FePtPd2 (Fm-3m) (at a pressure of 2 GPa) was studied in r2SCAN, where its calculated bandgap energy equals 0.00 eV.
Within HSE06@PBE, a freestanding sheet of GeSb2Se2Te2 (strained +0.75% along both in-plane axes) (remark: doubtful: the step to a band edge, which was taken from another method's bands, may not hold here) is found to have a calculated bandgap energy of 0.94 eV.
ordered PbS0.5Te0.5 (Pm) was studied in PBE, where its mean first-shell distance at the Pb site equals 2.836 angstrom.
Within rigid-ion Morse (force field), BaAl2ZrO6 (P4/mmm) (at a pressure of 5 GPa) is found to have an average volume per atom of 10.3 Å³/atom.
aluminium nitride (Fm-3m) (biaxial ε_∥ = -1%, (111) plane) was studied in r2SCAN, where its E(ε) − E(0) equals 4.084 meV/atom and its ⟨σ_∥⟩ (tension positive) equals -8.098 GPa.
Within PBE, Al3As2PO12 (C2) (+1.6% uniaxial strain parallel to [001]) is found to have a calculated minimum direct band gap of 4.120 eV.
Within PBEsol, YGaN2 (P-4m2) (cell parameters taken from InGaN2) is found to have a calculated bandgap energy of 0.49 eV.
Co3Ag (P-6m2) was studied in PET-OMat-S (machine-learned potential), where its bulk modulus equals 151 GPa.
ordered InP0.8As0.2 (Imm2) was studied in GFN1-xTB (tight binding), where its average volume per atom equals 26.9 Å³/atom.
A freestanding sheet of ZrSnS4 was studied in PBE, where its EA equals 6.28 eV.
PbSi2C2Sn (P3m1) (biaxial ε_∥ = -0.75%, (0001) plane) was studied in rev-vdW-DF2, where its calculated bandgap energy equals 0.00 eV.
Within PBE, ScZnAlO4 (R3m) (+1.5% biaxial strain in the (0001) plane) is found to have an electron band mass of 0.41 m_0.